Computed values

According to LDA, Ca2NH (dicalcium nitride hydride) (space group Fd-3m) (remark: doubtful: it includes the strain energy of another functional's geometry) has a ΔHf of -1.0 eV atom⁻¹.

According to r2SCAN, a neutral Ge-on-Pd antisite in WPdNi2Ge2 (space group P4mm) (24-atom cell, from the pure elements) has an E_f of 1.5 eV.